DFT results

compound; symmetry; system; theory; remark; result
bixbyite In2O3; -; Mo–Si complex (Mo_In–Si_In), charge +2, C1 symmetry, local vibrational mode: the highest of 4 found about its light atoms, mainly a stretch of O-Si; r²SCAN; its lab check passed, but had no case like this; "²⁸Si→³⁰Si isotope shift of the harmonic frequency for the defect's Si atom -8.1 cm⁻¹; ¹⁶O → ¹⁸O isotope shift of the harmonic frequency for an O atom 1.68 Å from the defect Si atom -24.3 cm⁻¹"
wurtzite AlN; -; C–C complex (C_N–C_N), charge +4, Cs symmetry, local vibrational mode: the only one, mainly a stretch of C-C; r²SCAN; -; ¹²C→¹³C isotope shift of the harmonic frequency with both defect C atoms substituted -72.0 cm⁻¹
tungstenite (WS2); P6_3/mmc, hexagonal; Nb–H complex (Nb_W–H_i), 2H polytype, at the measured lattice, charge 0, C2v symmetry, local vibrational mode: the highest of 5; r²SCAN; -; "H→D isotope shift of the defect's harmonic vibrational frequency -470.6 cm⁻¹; harmonic H/D frequency ratio with the defect's H replaced by D 1.410"
hexagonal GaN; -; B–vacancy complex (B_Ga–V_N), charge +1, C3v symmetry, local vibrational mode: the 5th highest of 5, 2-fold degenerate, in a phonon gap; r²SCAN; its lab check passed, but had no case like this; ¹¹B→¹⁰B isotope shift of the harmonic frequency for the defect's B atom 3.6 cm⁻¹